Task: estimate the ωB97M-V/SMD//B3LYP-D4 with 12 explicit outer waters result for the aqueous species WO2(C4H3O5)(OH)²⁻ (octahedral, singlet, ligand bound by 1 alcohol O and 2 carboxyl O; ligand, in any protonation state: L-malate).
Answer: total intrinsic atomic orbital charge on the outer waters -0.55 e

Task: estimate the PBEsol ΔSCF on r2SCAN+rVV10 geometries result for a surface Si atom (bonded to 3 N, and to C of the adsorbate; 0.2 Å below the adsorbate-free surface's top heavy atom; Si-N 1.61 to 1.79 Å, Si-adsorbate C 1.95 Å) beside reacted hexafluorobutadiene (split into C2F3 (on N and Si), C2F2 (on N and Si) and F (on Si)) on clean β-Si3N4(0001) slab (coverage = 0.67/nm2) (remark: its lab check passed, but had no case like this; the surface is metastable, as it has a lower form; other products may be lower).
Answer: core-level Si 2p3/2 binding energy (from the vacuum level of the adsorbate-free surface, calibrated to one measured line) 106.20 eV and core-level Si 2p3/2 binding-energy shift (relative to the substrate's own line) -0.52 eV

Q: What does rev-vdW-DF2 give for TaNBr4* dissociation into TaBr4* and N* on the N-terminated ε-TaN(10-11) surface (remark: this method missed its lab check; a lower path, on which other bonds change too, may exist)?
A: The activation barrier from the adsorbed reactant is 2.45 eV.

Task: estimate the DFT (r2SCAN) result for Na on Al's site in α-Al2O3 (space group R-3c) (net spin 2 μB at charge 0 and 1 μB at charge -1) (remark: less sure for a partly filled level; such energies were too low in their lab check).
Answer: vertical emission energy if radiative (electron capture at charge 0) 5.91 eV and vertical photoionization energy (hole release from charge 0) 1.24 eV

Q: What does r2SCAN+rVV10 on rev-vdW-DF2 geometries give for an ordered monolayer of the thiol C11H24OS (R-SH → RS* + ½ H2, R = 11-hydroxyundecyl) on bare Ta(110) (remark: this kind of calculation missed its lab check)?
A: The packing density with the lowest energy per molecule (out of 3.72, 4.35 and 5.21) is 3.72 molecules/nm².

Task: estimate the PBEsol on r2SCAN geometries result for F on O's site (2.0 Å into the monoclinic ZrO2(010) from the electrode's outer plane; nearest its centre are F at 0.0 Å, Ti at 2.1 Å and Zr at 2.1 Å) in a stack of m-ZrO2(010) with TiN(001) top and bottom electrodes and 5.5 additional O atoms per nm² (remark: atoms' shifts narrowly missed their lab check; one small model of the interface).
Answer: initial-state Ti 2p binding-energy shift caused by the defect (one atom 2.1 Å from the defect's centre) 0.02 eV, initial-state Zr 3d binding-energy shift caused by the defect (one atom 2.1 Å from the defect's centre) 0.19 eV, initial-state O 1s binding-energy shift caused by the defect (one atom 2.4 Å from the defect's centre) 0.04 eV, initial-state O 1s binding-energy shift caused by the defect (mean over 2 atoms 2.6 Å from the defect's centre) 0.03 eV, initial-state Zr 3d binding-energy shift caused by the defect (one atom 2.6 Å from the defect's centre) -0.01 eV and initial-state O 1s binding-energy shift caused by the defect (one atom 2.7 Å from the defect's centre) 0.10 eV

Q: What does r2SCAN+rVV10 give for the 8-formula-unit SrZrO3 perovskite supercell with 1 Y substituted for Zr and 1 F for O (energetically preferred among sampled configurations, mechanically free, P1 structure) (remark: not checked against measurements)?
A: The calculated band gap is 4.12 eV.

Q: What does HISS + one-dimensional multiphonon theory with HSE06 coupling give for Zn on the Ti site (Zn(Ti)) in tetragonal strontium titanate (spin-polarized, total moment 1 μB at charge state -1 and 0 μB at charge state -2) (remark: one charge is never the lowest (negative U); depends on the cell's size; may include a distortion of the host itself; such values missed their lab check badly, and real capture can be far faster)?
A: The direct multiphonon capture cross-section at 300 K (electron capture at charge -1) is 2.8e-24 cm².

Task: estimate the ωB97X-D3(BJ) result for the product complex of the gas-phase protolysis RhF6 + CH3C(O)OH → Rh(CH3C(O)O)F5 + HF (spin multiplicity 4).
Answer: H-F distance (bond that the reaction forms) 0.95 Å and H-F Mayer bond order (bond that the reaction forms) 0.89

Q: What does LAK on r2SCAN geometries give for a Zn atom (bonded to 4 O; 2.45 Å from the defect) at interstitial H (charge +1; as a hydroxyl; nearest metals Zn at 2.4 Å, Zn at 2.4 Å, In at 2.6 Å, Ga at 2.7 Å and In at 2.9 Å) in amorphous indium gallium zinc oxide with an atomic ratio of In:Ga:Zn = 5:1:6 (remark: such values missed their lab check; a learned potential made the glass)?
A: The quadrupole coupling C_Q of ⁶⁷Zn is -15.4 MHz.

Task: estimate the ωB97M-V//ωB97X-D3(BJ) result for gaseous CrO2(OEt)2 (name: diethoxodioxochromium).
Answer: Cr 3d share of the extra electron's orbital in the relaxed anion 63 %, O 2p share of the extra electron's orbital in the relaxed anion 29 %, share of the extra electron's orbital in the relaxed anion that lies outside the free atoms' occupied shells 6 % and root-mean-square radius of the extra electron's orbital in the relaxed anion 1.3 Å

Q: What does DFT (r2SCAN) give for the Sn–C complex (Sn(Si)–C(O)) in alpha-quartz silica (space group No. 154) (minimum-energy configuration at every charge state) (remark: the spin is unsure; its two charges lie on unlike sites or axes; not checked against measurements)?
A: The transition level above valence band (0/-1) is 3.43 eV, the pressure coefficient of the transition level's height above the valence band (0/-1) is 9 meV/GPa and the pressure coefficient of the transition level's depth below the conduction band (0/-1) is 84 meV/GPa.

Q: What does rev-vdW-DF2//r2SCAN+rVV10 give for ZnEt2 adsorbed on bare anatase TiO2(001) (coverage 0.78 per nm², intact) (remark: not checked against measurements; the real surface's reconstruction is left out; the surface is metastable, as it has a lower form; at best metastable, as a reacted form is lower in r2SCAN+rVV10; a bond of the surface opens)?
A: The adsorption energy (negative if bound) is -1.11 eV.

Task: estimate the DD-RSH-CAM result for Br on the O site (Br(O)) in baddeleyite-type hafnium oxide (4e site, 3 Hf + 1 O neighbors, mean distance 2.19 Å) (remark: a lower state may be missing; this method missed its lab check).
Answer: transition level above valence band (+3/+1) 1.59 eV and transition level below conduction band (+3/+1) 5.26 eV

Q: What does HSE06-D3(BJ)//r2SCAN+rVV10 give for the etch reaction 1/2 Sc2O3(s) + 3 CH3OH(g) → Sc(OCH3)3(g) + 1.5 H2O(g) of bulk Sc2O3 (space group Ia-3) (remark: only r2SCAN+rVV10 has a lab check's verdict)?
A: The overall reaction energy per atom removed is 2.90 eV.

Q: What does hybrid DFT (HSE06) give for interstitial F near the interface of amorphous HfO2 on amorphous InGaZn4O7 (0.4 Å into the amorphous InGaZn4O7 from interface 2, bonded to 2 Hf at charge +1, bonded to 1 Hf at charge -1) (remark: one site in one model; a metastable level; the glass itself may hold the carrier; includes a wider rearrangement of the stack; the defect moves or rebonds away from this site; not converged with the cell's size; its depth differs with its charge; this method missed its lab check; includes rebonding)?
A: The vertical level above valence band of amorphous InGaZn4O7 (charge 0 to -1) is 2.98 eV, the relaxation energy after the vertical transition (charge 0 to -1) is 2.08 eV and the mass-weighted displacement ΔQ between the charge states (0/-1) is 23.2 amu^½ Å.

Task: estimate the rev-vdW-DF2 result for a 4-layer stack of WSi2N4 in AbBcBbA CaAbAaC AbBcBbA BcCaCcB stacking (sites lettered from the bottom, anions in capitals) (remark: not checked against measurements).
Answer: valence band maximum relative to the vacuum above -5.044 eV and conduction band minimum relative to the vacuum above -3.276 eV

Task: estimate the DFT (r2SCAN) result for the In–F complex (In(Sn)–F(O)) in rutile tin dioxide (space group No. 136) (minimum-energy configuration at every charge state) (remark: not checked against measurements).
Answer: lowest principal value of the elastic dipole (positive if it expands the crystal) (charge 0) 2.3 eV, middle principal value of the elastic dipole (positive if it expands the crystal) (charge 0) 6.7 eV and highest principal value of the elastic dipole (positive if it expands the crystal) (charge 0) 8.4 eV

Task: estimate the r2SCAN on r2SCAN+rVV10 geometries result for a C atom (bonded to O and Ni) of intact adsorbed Ni(CO)4 on bare Cu(111) (coverage 1.14 per nm²).
Answer: Bader charge of C (ground state) 1.07 e, Bader charge of C (with the core hole, counting its charge) 0.37 e and adsorbate's gain of Bader electrons with the core hole (which overstates the charge transfer) 1.01

Task: estimate the DFT (r2SCAN) result for an O atom (bonded to 4 Ga at 1.90 to 2.08 Å) in a-InGaO (In:Ga = 1:5) (quenched structure 7, no defects) (remark: such values missed their lab check; a learned potential made the glass).
Answer: quadrupole coupling C_Q of ¹⁷O 2.28 MHz and field-gradient asymmetry η 0.71

Q: What does hybrid DFT (HSE06) give for the vacancy–As complex (Va(Ga)–As(Ga)) in gallium arsenide (GaAs) (charge -2, spin 1/2, about Cs symmetry, nucleus: Ga with 4 As at 2.44 to 2.49 Å, 10.07 Å from the atom with the most spin) (remark: rough, as it's sensitive to the k-mesh; the isotropic part lacks core polarization)?
A: The principal ⁶⁹Ga hyperfine value (smallest in size) is 38.3 MHz, the principal ⁶⁹Ga hyperfine value (middle in size) is 38.6 MHz and the principal ⁶⁹Ga hyperfine value (largest in size) is 44.0 MHz.

Q: What does DFT (r2SCAN) give for an O atom (bonded to 2 In and 1 Ga; 3.27 Å from the defect) at interstitial H (charge +1; as a hydroxyl; nearest metals In at 2.5 Å, In at 2.5 Å, In at 2.8 Å, In at 3.0 Å and In at 3.1 Å) in a-InGaO (In:Ga = 2:1) (remark: not checked against measurements; a learned potential made the glass; without the cell's charged background, about 0.2 eV higher per unit of positive charge; with the core hole its sign may differ)?
A: The initial-state O 1s binding-energy shift (relative to its element's mean in the defect-free film) is -0.01 eV and the initial-state O 1s binding-energy shift (relative to the same atom without the defect) is 0.06 eV.

Task: estimate the r2SCAN-D4//ωB97X-D3(BJ) result for the gas-phase abstraction Ru(cymene)(tmm) + F → Ru(cyclo[C(C(CH3)2)CHCHC(CH3)CHCH])(tmm) + HF (cymene: p-cymene, tmm: trimethylenemethane) (remark: the same calculation in ωB97M-V missed its lab check on transition metals' reaction enthalpies).
Answer: reaction enthalpy at 298 K -217.1 kJ/mol

Q: What does PBE0-D3(BJ) on r2SCAN+rVV10 geometries give for the reaction Ge-Ge + HF → Ge-F + H-Ge of one molecule with one Ge-Ge bond in a-GeSe (for a typical Ge–Ge bond of 2.53 Å, with 2 Se and 2 Ge neighbors on the attacked atom and 2 Se and 2 Ge on the leaving atom, whose other bonds make angles of 95°, 108° and 139° with this bond) (remark: not checked against measurements; a learned potential made the glass)?
A: The energy of the molecule beside the bond before it reacts (relative to the free gas and the empty glass) is -0.19 eV.